Simulation summary

With DD-PBE0 on HSE06 geometries, we obtain for the chlorine-zirconium pair (ClO–ZrAl) in alpha-aluminium oxide [R-3c, rhombohedral] (charge 0, spin 1, about C1 symmetry, nucleus: Zr with 5 O at 2.11 to 2.31 Å and 1 Cl at 2.35 Å, part of the defect and with the most spin) (remark: not checked against measurements; the ground state is unsure) a CQ(⁹¹Zr) of 53.2 MHz. Calculations on iridium replacing titanium (IrTi) in tetragonal strontium titanium oxide (q = -1) with r2SCAN (remark: such values missed their lab check) yield an initial-state O 1s core-level binding-energy shift relative to the perfect crystal, averaged over 6 atoms 2.0 Å from the defect center of 0.53 eV. Calculations on the magnesium-silicon pair (MgZn–SiZn) in B4 zinc(II) oxide (charge +2, Cs symmetry, local vibrational mode: the 8th highest of 9 found about its light atoms, in a phonon gap) with r2SCAN (remark: its lab check passed, but had no case like this; further local modes may be missing) yield a wave number within the harmonic approximation of 309 cm-1 and a vibrational frequency in the harmonic approximation with magnesium-26 rather than magnesium-24 in the defect center of 305 cm-1. Calculations on vacancy-mediated migration of palladium in TaSi₂ (tantalum disilicide) [P6₂22, hexagonal] (substitutional on the Ta site, paired with V_Ta) with PBEsol on r2SCAN geometries (remark: the same calculation in r2SCAN missed its lab check; an upper bound) yield an extrinsic diffusion activation energy (fixed vacancy concentration) of 5.27 eV. With r2SCAN, we obtain for antimony at a substitutional site (SbAl) in Al (aluminium) [Fm-3m, cubic] (remark: not checked against measurements) an E_sol(Sb) vs. bulk Sb of 1.35 eV. Calculations on the band of the antisymmetric N-C stretch of CH3 bonded to N (mixed with the rock of CH3 bonded to N; the higher in wavenumber of 2 such; one mode per cell) at the reacting site before the step NMe2* + H* → HNMe2 (earlier: HNMe2 dissociates at a bond to H) on bare Ir(111) (1.0 nm² cell) with rev-vdW-DF2 yield an average length of the stretching bonds of 1.475 Å. With HSE06 on r2SCAN geometries, we obtain for an added Ni atom in a-GeS₂ (charge q = -1, EF − E_VBM = Eg/2, mean of the per-cell minimum-energy sites) (remark: not checked against measurements; a learned potential made the glass; the guest binds to a flaw of the glass in some cells; the glass settled further in some cells) a solution energy relative to a free Ni atom of -3.64 eV. With HSE06, we obtain for C on Si's site next to Si on C's site in 4H-SiC [P63mc] (4H polytype, charge +1, spin 1/2, on the hexagonal site of C and the quasi-cubic site of Si, about Cs symmetry, nucleus: Si with 4 C at 1.88 to 1.90 Å, 4.84 Å from the atom with the most spin, mean of 2 alike) (remark: rough, as it's sensitive to the k-mesh; the isotropic part lacks core polarization) a smallest-magnitude principal value of the ²⁹Si hyperfine tensor of -0.68 MHz, a middle principal silicon-29 HFC value by magnitude of 12.2 MHz and a silicon-29 hyperfine interaction along the principal axis of strongest coupling of 12.7 MHz. With r2SCAN, we obtain for the (21-31) twin boundary in hcp Zr (remark: not checked against measurements) a work of separation of the perfect crystal along the grain boundary planes of 3.59 J/m². With harmonic transition-state theory on RPBE//rev-vdW-DF2, we obtain for the reaction Cu(hfac)(cod)* → Cu(cod)* + hfac* on Al-terminated θ-CuAl2(001) precovered with 1.6 CH3CH(CH2)CH3 per nm² (1.83 nm² cell, cod: 1,5-cyclooctadiene, hfac: hexafluoroacetylacetonate) (remark: the layer has a lower arrangement that the search missed; the layer rearranges into a lower form than its reference; no saddle was found on the path; may be too fast, as any rise to the separated fragments isn't counted) a log10 of the reactive sticking probability at 300 °C, assuming no blocking by the layer of -4.0. With r2SCAN with HSE06 band edges, we obtain for platinum replacing aluminum (PtAl) in Al₇BN₈ [Cm, monoclinic] (alloy with ordered site occupancy, 4b crystallographic site with 4 adjacent nitrogen atoms, 1.90 Å away on average) (remark: spin-orbit coupling matters here, and is left out; less sure for a partly filled d or f shell; an unsure finite-size correction; the host's gap may be too narrow) a transition level ε(2-/3-) measured from the VBM of 3.56 eV and a transition level ε(2-/3-) measured down from the CBM of 1.53 eV. Calculations on the reaction Fe* + 2 Cl* + TMEDA(g) → Fe vacancy + FeCl2(TMEDA)(g) (TMEDA = tetramethylethylenediamine) at a top Fe atom (originally bonded to 5 Cl) on FeCl₂ surface with (10-14) orientation (simulation cell with a 1.50 nm² cross-section parallel to the surface) with r2SCAN+rVV10 (remark: not checked against measurements; includes a rearrangement of the surface; the vacancy's form may be peculiar to r2SCAN+rVV10) yield an overall reaction energy per atom removed of 0.13 eV. With r2SCAN, we obtain for a Ga atom (with a share of the trapped electrons; neighbours O at 1.91, 1.92 and 1.95 Å; nearest metal In at 2.82 Å; 2.52 Å from the defect) at an O vacancy holding one H (charge -1; as H on metal; the missing O was bonded to 2 In, 1 Ga and 1 Zn; nearest metals Zn at 2.0 Å, In at 2.2 Å, In at 2.3 Å, Ga at 2.5 Å and Ga at 3.3 Å) in a-InGaZnO (In:Ga:Zn = 4:1:1) (remark: not checked against measurements; a learned potential made the glass; it may ionize in a larger cell; metals trap two of the electrons, and in HSE06 such forms are almost never as stable as charge +1; without the cell's charged background, about 0.2 eV higher per unit of positive charge; with the core hole its sign may differ) a Ga 1s binding energy shift in the initial-state approximation, relative to the Ga mean in the pristine film of 0.03 eV and an initial-state chemical shift of the Ga 1s XPS binding energy from the same atom's defect-free value of 0.10 eV. Calculations on lanthanum replacing gallium (LaGa) in α-gallia [R-3c, rhombohedral] with DD-RSH-CAM (remark: this charge state isn't settled) yield a dNN(La–O) at q = +3 of 2.22 Å and a magnitude of the La displacement from its lattice site for defect charge +3 of 0.61 Å. With r2SCAN ΔSCF on HSE06 geometries, we obtain for an O atom (bonded to 2 Si at 1.65 to 1.66 Å with an angle of 142°; 3.0 Å from the defect's centre; 0.1 Å into the Si from the Si/SiO2 interface at the channel's upper face) at interstitial H (charge 0; spin moment 1 μB; 1.3 Å into the amorphous SiO2 from the Si/SiO2 interface at the channel's upper face) in a stack of (001) silicon with ZrO₂ over an interlayer of SiO₂ (remark: atoms' shifts narrowly missed their lab check; one small model of the interface; the mean of any spin-split line) a XPS binding-energy shift of O 1s from the same atom's defect-free value of -0.03 eV. With r2SCAN on r2SCAN+rVV10 geometries, we obtain for an O atom (bonded to H and O, and to Hf of the surface; donating an H bond to F; one of 2 alike) of intact adsorbed H2O2 on amorphous HfO₂ with a surface fluorine density of 6.7 nm⁻² (θ = 0.84 nm⁻²) (remark: one small patch, and a learned potential made the glass; the surface is metastable, as it has a lower form; a bond of the surface opens) a ground-state q_Bader(O) of -0.70 e and a difference between the highest and lowest initial-state O 1s shifts of like atoms of 0.23 eV. With r2SCAN+rVV10, we obtain for the band of the rock of CH3 bonded to Si (mixed with the motion of the slab's own bonds; 4 modes per cell) at the reacting site before the step O-H* + SiMe3(NMe2) → O-SiMe3* + HNMe2 on α-cristobalite SiO₂(101) with 2.4 trimethylsilyl-capped oxygen atoms and 2.4 OH groups per nm² (cell covering 1.6 square nanometres) (remark: not checked against measurements; one of several forms of this termination; less sure, as it couples to atoms that were held) a per-cell infrared absorption intensity for light polarized normal to the surface of 64 km/mol. With HISS, we obtain for a •Si≡C_3 centre near the polar-face 4H-SiC/SiO₂ interface (0.8 Å into the 4H-SiC from interface 1, the Si face, (0001), of 4H-SiC against SiO2, total charge -1, reaction: Si-H → bare Si + H in a nearby bond) (remark: one path at one site in one model; the same calculation in HSE06 missed its lab check) an energy of the final state relative to the neutral passivated site alone and an electron at the conduction edge of 4H-SiC of 3.77 eV. With r2SCAN ΔSCF on r2SCAN+rVV10 geometries, we obtain for a surface N atom (bonded to 5 Ta, and to Co of the adsorbate; 0.5 Å below the adsorbate-free surface's top heavy atom) beside intact adsorbed CoCp2 on clean c-TaN(100) with a distorted structure (θ = 0.65 nm⁻²) (remark: its lab check passed, but had no case like this; the thin slab distorts; the surface is metastable, as it has a lower form; partly dissociated, with a bond stretched by over 18%; the slab is probably too thin, so it may be 0.4 eV off) a N 1s binding energy (referenced to the Fermi level, calibrated to one measured line) of 397.67 eV, a nitrogen 1s core-electron binding energy shift (ΔCEBE) from the same level in the substrate of -0.75 eV, an initial-state part of BE(N 1s) − BE(substrate N 1s) of -0.73 eV and a ΔBE_final(N 1s) vs. substrate peak of -0.02 eV. Calculations on SiH₃SiH₂(ads) → SiH₃(ads) + SiH₂(ads) on Mo₃Si(110) (Si termination, O precoverage 5.9 nm⁻²) (1.35 nm² of surface per periodic cell) with harmonic transition-state theory on rev-vdW-DF2 (remark: this method missed its lab check on clean surfaces' barriers; the layer rearranges into a higher form than its reference, and a lower one may exist; an adsorbate has partly split) yield a log10 of the forward rate coefficient in s⁻¹ at 200 °C of 8.8, a log10 of the forward rate coefficient in s⁻¹ at 300 °C of 9.6 and a log10 of the forward rate coefficient in s⁻¹ at 400 °C of 10.1. With rev-vdW-DF2, we obtain for the reaction WO2Cl2* → WO2Cl* + Cl* on Si-terminated tetragonal WSi2(112) precovered with 18.5 W per nm² (1.24 nm² cell) (remark: the surface itself rearranges; the layer is metastable) a dTS(W-Cl), breaking bond of 4.35 Å, a modulus of the imaginary harmonic frequency of the transition structure on a rigid slab of 17 cm-1, a net Bader charge of the adsorbate at the transition state of -1.91 e and a change in forward activation energy on including zero-point energy of -0.01 eV. With HISS, we obtain for interstitial O near the interface of orthorhombic Hf0.5Zr0.5O2(100) on amorphous SiO2 (0.5 Å into the amorphous SiO2 from interface 2, bonded to 1 O + 1 Zr at charge 0, bonded to 1 Hf + 1 Si + 1 Zr at charge -2, Fermi level at the VBM of orthorhombic Hf0.5Zr0.5O2, against O2 molecules) (remark: one site in one model; not checked against measurements) a formation energy (q = 0) of 2.09 eV and a formation energy (q = -2) of 6.53 eV. With PBEsol on HSE06 geometries, we obtain for the lanthanum-lanthanum pair (LaZr–LaZr) in HfZrO₄ (hafnium zirconate) [Pc, monoclinic] (polar orthorhombic phase, Hf and Zr in alternate (001) planes, charge -1, spin 1/2, about C1 symmetry, nucleus: Hf with 7 O at 1.98 to 2.30 Å, 3.97 Å from the atom with the most spin) (remark: this charge is never the stable one; the isotropic part lacks core polarization) an A_iso(¹⁷⁷Hf) of 8.85 MHz and a dipolar ¹⁷⁷Hf hyperfine coupling constant T (A∥ = a_iso + 2T) of 5.19 MHz. Calculations on the magnesium-yttrium pair (MgAl–YAl) in 2H-aluminium nitride (charge 0, spin 1/2, about Cs symmetry, nucleus: N with 4 Al at 1.85 to 1.91 Å, 2.8 Å from the atom with the most spin, mean of 2 alike) with HSE06 yield a ¹⁴N principal hyperfine coupling constant (smallest in magnitude) of -0.21 MHz, a nitrogen-14 hyperfine interaction tensor eigenvalue with the middle absolute value of -0.22 MHz, a largest-magnitude principal component of the nitrogen-14 hyperfine interaction of 7.68 MHz and a part of the ¹⁴N hyperfine constant a_iso due to core-electron spin polarization of -2.48 MHz.